Calculated properties

AuIrCa (Imma) / r2SCAN / heat of formation -0.5 eV atom⁻¹
chromium diphosphide (P-6m2) / PET-OMat-S+D3(BJ) (machine-learned potential) / heat of formation -0.4 eV atom⁻¹
chalcopyrite cadmium germanium diarsenide / SevenNet-0 (machine-learned potential) / heat of formation -0.1 eV atom⁻¹; vs experimental value: formation enthalpy = -64.8 kJ/mol
AlInPSb (Pmc2_1) / optB88-vdW / heat of formation -0.3 eV atom⁻¹
AgYSe2 (C2/m) / PBEsol / heat of formation -1.2 eV atom⁻¹
Pb5SnSiC (I-4) / SOGGA (remark: doubtful: it includes the strain energy of another functional's geometry) / heat of formation 0.7 eV atom⁻¹
AgCu2Sn (P4mm) / PBEsol / heat of formation 0.1 eV atom⁻¹
Mo4ZnGeC2 (P-6m2) / rSCAN / heat of formation -0.1 eV atom⁻¹